Task: estimate the HISS result for Sc3BiAs4O16 (space group P2).
Answer: hole mass (harmonic mean over directions) 1.159 m_e and energy of mixing from BiAsO4 and ScAsO4 in the Pbcn structure 17.84 meV/atom

Task: estimate the PBEsol result for Cu2SiO3 (space group Cmc2_1).
Answer: volume 13.0 Å³/atom

Task: estimate the HSE06+D3(BJ) result for antimony(III) oxide (space group P2_1/c) (under biaxial strain of -3.6% in the (010) plane, other dimensions fixed).
Answer: calculated band gap 3.14 eV
Measurements on unstrained Sb2O3 (phase not stated) find a band gap of 4.2 eV.

Q: What does r2SCAN give for BaMgCu2P2 (space group P-3m1) (-1% (11-20) biaxial strain)?
A: The volume is 18.5 Å³/atom.

Q: What does M08-SO give for ScBiO4 (space group C2/c)?
A: The calculated band gap is 5.14 eV.

Q: What does r2SCAN give for Cd2Hg3STe4 (space group Cm)?
A: The formation energy is -0.35 eV/atom.

Task: estimate the PET-OMAD-S (machine-learned potential) result for Mo2CSi (space group P63/mmc).
Answer: lowest optical phonon at the zone centre (negative if imaginary) 91.10 cm⁻¹

Q: What does MACE-MPA-0 (machine-learned potential) give for MgRh2Al (space group P4/mmm)?
A: The formation energy is -0.85 eV/atom.

Q: What does r2SCAN50 give for In3Al2As5 (space group R3m) (+4.5% strain along [0001], no Poisson relaxation)?
A: The calculated smallest direct gap is 2.856 eV, the energy relative to the unstrained cell is 22.57 meV/atom and the uniaxial stress, positive in tension is 6.148 GPa.

Task: estimate the LAK result for Pd2InSn (space group P4/mmm) (on the lattice of Pd2InAl) (remark: doubtful).
Answer: mean Fermi velocity 8.204 10⁵ m/s

Task: estimate the r2SCAN result for GaB3As3Sb (space group P3m1) (remark: doubtful: the gap is so narrow that the bands may be inverted).
Answer: mean electron effective mass 0.28 m_e

Task: estimate the PBE0@PBE result for KLiS (space group P4/nmm).
Answer: calculated band gap 4.98 eV

Task: estimate the HSE06 result for WRu2Cu (space group Ama2).
Answer: density of states within about 0.2 eV of the Fermi level 0.544 states/eV per atom

Q: What does r2SCAN give for Nb3CrC4 (space group Pm-3m)?
A: The density of states within about 0.4 eV of the Fermi level is 0.308 states/eV per atom, the spin polarisation near the Fermi level is -1.87 %, the highest zone-centre vibration of the computed cell is 610.2 cm⁻¹ and the largest spin moment on one atom is 2.350 μB.

Q: What does HSE06 give for In4NP2As (space group R3m)?
A: The calculated band gap is 0.00 eV.

Task: estimate the PBEsol result for silver aluminium sulfide (space group P-4m2).
Answer: lowest optical phonon at the zone centre (negative if imaginary) 64.70 cm⁻¹